According to r2SCAN, double perovskite OsFeCa2O6 has a density of 6.16 g/cc, a formation energy with respect to competing phases of 42 meV per atom and an E_coh of 5.60 eV per atom. According to PBE, Al3Zn2CuCe3 [#189] has a maximum local moment m_max of 0.62 Bohr magnetons, a magnetization of 0.00 T, an absolute value of the spin polarization at E_F of 0.0 % and an energy by which FM order is favored over the best competing order of -1 meV per magnetic atom. According to r2SCAN, Rh6RuB3 [#186] has a density of 10.80 g/cc, a formation energy with respect to competing phases of 37 meV per atom, an E_coh of 5.99 eV per atom and an electronic DOS g(E_F) of 1.09 per eV per atom. According to r2SCAN, RhPSe [#198] has a volume per atom of 16 Å^3/atom. According to r2SCAN, BeRb2Te2 [#72] has a density of 3.97 g/cc, a formation energy with respect to competing phases of -60 meV per atom and an E_coh of 2.94 eV per atom. At the r2SCAN level, UEuO3 [#62] shows a maximum local moment m_max of 6.65 Bohr magnetons, a magnetization of 1.33 T and an energy by which FM order is favored over the best competing order of 9 meV per magnetic atom. At the PBEsol+DMFT at 600 K with a fixed double counting, paramagnetic level, MnTaGe [#189] (double counting: fixed, kelvin: 600) shows a paramagnetic DMFT band gap of 0.0 eV, a ratio of the DMFT effective mass to the band mass of 3.9, a Sommerfeld coefficient γ per formula unit from DMFT of 28.8 mJ/(mol K²), a largest PM-state long-lived site magnetic moment along one axis calculated with DMFT of 1.8 Bohr magnetons and a largest DMFT instantaneous on-site magnetic moment (z component) of 2.56 Bohr magnetons. At the HSE06 level, AuNa2As [#63] shows a theoretical minimum direct band gap of 0.82 eV. At the r²SCAN+rVV10 level, CdLi2As2 [#186] shows a magnetization M of 0.0 Bohr magnetons per atom. According to r²SCAN+U, MgVB2O6 [#148] has a ΔE_f of -2.7 eV per atom. According to r2SCAN, NaB2CN [#59] has a volume per atom of 11 Å^3/atom. According to PBE, ScHoO3 [#62] has a ΔE_f of -3.5 eV per atom. At the r2SCAN level, ZrZn2 [P6/mmm] shows a ΔE_f of -0.4 eV per atom. As measured, ZrZn2 (Fd-3m) has a formation enthalpy of -148 kJ/mol (298 K). At the PBE level, CuNi6Mo3 [#47] shows a density of 9.46 g/cc, a formation energy with respect to competing phases of 45 meV per atom, an E_coh of 5.14 eV per atom and an electronic DOS g(E_F) of 0.90 per eV per atom. According to r²SCAN+rVV10, RuThI [#164] (remark: the magnetic order is undecided) has a maximum local moment m_max of 0.16 Bohr magnetons, a magnetization of 0.02 T, an absolute value of the spin polarization at E_F of 68 % and an energy by which FM order is favored over the best competing order of 4 meV per magnetic atom. At the r2SCAN level, Fe6Na5Ge2As4 [#8] shows a density of 4.41 g/cc, a formation energy with respect to competing phases of 112 meV per atom, an E_coh of 3.32 eV per atom and an electronic DOS g(E_F) of 0.22 per eV per atom. At the r2SCAN level, Ta4AlC3 [P63/mmc] shows a ΔE_f of -0.7 eV per atom. At the r²SCAN+rVV10 level, AuCoO2 [#166] shows a theoretical minimum direct band gap of 1.41 eV. According to r2SCAN, NaB5C [P4/mmm] has a density of 2.20 g/cc, a formation energy with respect to competing phases of -21 meV per atom and an E_coh of 5.79 eV per atom. At the r²SCAN+U level, CoRb3F6 [#12] shows a theoretical energy band gap of 2.4 eV. According to r2SCAN, Al8Ni4Hf [#139] has a magnetization M of 0.0 Bohr magnetons per atom. According to r2SCAN, β-Ga2MnS4 has a density of 3.52 g/cc, a formation energy with respect to competing phases of -12 meV per atom and an E_coh of 3.88 eV per atom. As measured, it has a density of 3.54 g/cm³ (β, quenched from 950-1000 C, X-ray density). According to AFQMC on cohesion (against r²SCAN), 3R-AlCuO2 has a change in cohesive energy on going from DFT to auxiliary-field QMC of -0.05 eV per atom. At the r²SCAN+U level, CrNaPO4 [#84] shows a ΔE_f of -2.3 eV per atom. According to PBEsol, Ba2EuAsO6 [Fm-3m] has a ΔE(f → empty bands) in the Hubbard-I limit of 8.1 eV. According to r2SCAN, MgSiF6 [#225] has a ΔE_f of -3.6 eV per atom. At the spin-polarised G₀W₀@HSE06 (with PBE+U's spin-orbit coupling added) level, cubic NiRbF3 (start: HSE06) shows a HSE06+G0W0 band gap with spin-orbit coupling of 8.85 eV, an exchange splitting of the conduction band minimum from G0W0 on top of HSE06 including spin-orbit coupling of 0.00 eV and a separation between the CBM and the lowest empty d state in spin-orbit-corrected one-shot GW starting from HSE06 of 0.00 eV. According to r2SCAN, inverse Heusler CoMn2Si has a maximum local moment m_max of 3.08 Bohr magnetons, a magnetization of 0.78 T and an absolute value of the spin polarization at E_F of 100 %. At the r²SCAN+D4 level, PtIBr [#14] shows a density of 7.30 g/cc and a formation energy with respect to competing phases of 4 meV per atom. According to r²SCAN+U, Cs4Rb3Fe2F11 [I4/mmm] has a density of 4.45 g/cc and a formation energy with respect to competing phases of 7 meV per atom. At the HSE06 level, Rb4C5O10 [#10] shows a theoretical minimum direct band gap of 4.82 eV. According to r²SCAN+U, Fe3O2F5 [#20] has a magnetization M of 0.0 Bohr magnetons per atom.